First-principles data

Within r2SCAN, Ba6Pd2PtAg [R3] is found to have a per-atom electron population of the occupied Ba(5p) states of 6.0, a mean energy of the filled barium 5p states measured from the Fermi level of -14.18 eV, a per-atom electron population of the occupied Pd(4d) states of 9.7, a mean energy of the filled palladium 4d states measured from the Fermi level of -2.67 eV, a per-atom electron population of the occupied Pt(5d) states of 9.5 and a mean energy of the filled platinum 5d states measured from the Fermi level of -2.95 eV.
Within r2SCAN, Ta2CoB2 [Immm] is found to have a per-atom electron population of the occupied Ta(5d) states of 3.9, a mean energy of the filled tantalum 5d states measured from the Fermi level of -3.06 eV, a per-atom electron population of the occupied Co(3d) states of 7.7, a mean energy of the filled cobalt 3d states measured from the Fermi level of -2.33 eV, a per-atom electron population of the occupied B(2p) states of 2.6 and a mean energy of the filled boron 2p states measured from the Fermi level of -4.11 eV.
AuSb2Te [R-3m] was studied in r2SCAN+rVV10, where its per-atom electron population of the occupied Au(5d) states equals 9.6, its mean energy of the filled gold 5d states measured from the Fermi level equals -5.20 eV, its per-atom electron population of the occupied Sb(5s) states equals 1.9, its mean energy of the filled antimony 5s states measured from the Fermi level equals -9.19 eV, its per-atom electron population of the occupied Sb(5p) states equals 3.2 and its mean energy of the filled antimony 5p states measured from the Fermi level equals -3.49 eV.
Ti5B2As [I4/mcm] was studied in r2SCAN, where its per-atom electron population of the occupied Ti(3d) states equals 2.9, its mean energy of the filled titanium 3d states measured from the Fermi level equals -1.64 eV, its per-atom electron population of the occupied B(2p) states equals 2.8, its mean energy of the filled boron 2p states measured from the Fermi level equals -2.88 eV, its per-atom electron population of the occupied As(4s) states equals 1.5 and its mean energy of the filled arsenic 4s states measured from the Fermi level equals -12.18 eV.
FeMoO4F [C2/c] was studied in r2SCAN+U, where its per-atom electron population of the occupied Fe(3d) states equals 5.5, its iron 3d band centre (filled states only, valence band top at zero) equals -5.49 eV, its per-atom electron population of the occupied Mo(4d) states equals 3.4, its molybdenum 4d band centre (filled states only, valence band top at zero) equals -3.62 eV, its per-atom electron population of the occupied O(2p) states equals 4.8 and its oxygen 2p band centre (filled states only, valence band top at zero) equals -2.07 eV.
Within r2SCAN, Sr3Al2Sn2 [Immm] is found to have a per-atom electron population of the occupied Al(3p) states of 2.6, a mean energy of the filled aluminum 3p states measured from the Fermi level of -2.48 eV, a per-atom electron population of the occupied Sn(5s) states of 1.5, a mean energy of the filled tin 5s states measured from the Fermi level of -7.49 eV, a per-atom electron population of the occupied Sn(5p) states of 3.7 and a mean energy of the filled tin 5p states measured from the Fermi level of -2.00 eV.
BaCdV2O7 [Pnma] was studied in r2SCAN, where its per-atom electron population of the occupied O(2p) states equals 4.9 and its oxygen 2p band centre (filled states only, valence band top at zero) equals -1.91 eV.
Within r2SCAN, LaAg2F11 [Ibam] is found to have a per-atom electron population of the occupied F(2p) states of 5.4 and a fluorine 2p band centre (filled states only, valence band top at zero) of -2.84 eV.
Pd4AuTe8 [R-3m] was studied in r2SCAN+rVV10, where its per-atom electron population of the occupied Te(5p) states equals 4.2 and its mean energy of the filled tellurium 5p states measured from the Fermi level equals -3.24 eV.
BaFe2Cl8 [C2/c] was studied in r2SCAN+U+rVV10, where its per-atom electron population of the occupied Ba(5p) states equals 6.0, its barium 5p band centre (filled states only, valence band top at zero) equals -10.61 eV, its per-atom electron population of the occupied Fe(3d) states equals 5.8, its iron 3d band centre (filled states only, valence band top at zero) equals -5.14 eV, its per-atom electron population of the occupied Cl(3p) states equals 5.6 and its chlorine 3p band centre (filled states only, valence band top at zero) equals -1.32 eV.
Within r2SCAN, ScZrNiIr [F-43m] is found to have a per-atom electron population of the occupied Ir(5d) states of 8.0 and a mean energy of the filled iridium 5d states measured from the Fermi level of -3.50 eV.
Within r2SCAN, Al2Ge2O7 [C2/c] is found to have a per-atom electron population of the occupied O(2p) states of 5.1 and an oxygen 2p band centre (filled states only, valence band top at zero) of -2.55 eV.
SrNiCuIn [R3m] was studied in r2SCAN, where its per-atom electron population of the occupied In(5p) states equals 3.0 and its mean energy of the filled indium 5p states measured from the Fermi level equals -2.47 eV.
C6H10MnN8O [P-1] was studied in r2SCAN+rVV10, where its per-atom electron population of the occupied Mn(3d) states equals 5.2, its manganese 3d band centre (filled states only, valence band top at zero) equals -2.11 eV, its per-atom electron population of the occupied C(2p) states equals 2.7, its carbon 2p band centre (filled states only, valence band top at zero) equals -6.34 eV, its per-atom electron population of the occupied O(2p) states equals 5.1 and its oxygen 2p band centre (filled states only, valence band top at zero) equals -5.75 eV.
Within r2SCAN+rVV10, C22H40N10O8 [P-1] is found to have a per-atom electron population of the occupied C(2p) states of 2.6, a carbon 2p band centre (filled states only, valence band top at zero) of -4.84 eV, a per-atom electron population of the occupied H(1s) states of 0.6, a hydrogen 1s band centre (filled states only, valence band top at zero) of -6.25 eV, a per-atom electron population of the occupied O(2p) states of 4.9 and an oxygen 2p band centre (filled states only, valence band top at zero) of -3.50 eV.
Within r2SCAN, GdMo2SbO9 [C2/c] is found to have a per-atom electron population of the occupied Sb(5s) states of 1.5, an antimony 5s band centre (filled states only, valence band top at zero) of -5.62 eV, a per-atom electron population of the occupied Sb(5p) states of 1.5, an antimony 5p band centre (filled states only, valence band top at zero) of -3.11 eV, a per-atom electron population of the occupied O(2p) states of 4.8 and an oxygen 2p band centre (filled states only, valence band top at zero) of -2.59 eV.